PBEsol predicts that AgLiCdSiSeS₃ [No. 1] has a 50th-percentile optical transition energy of 5.526 eV and a ΔH_mix relative to AgLiCdSiS₄ (I4̄) and AgLiCdSiSe₄ (I4̄) of 2.059 meV per atom.
HSE06 gives Mg₂TeSe [No. 123] a 50th-percentile optical transition energy of 5.816 eV and a ΔH_mix relative to MgSe (Fm3̄m) and MgTe (Fm3̄m) of 57.27 meV per atom.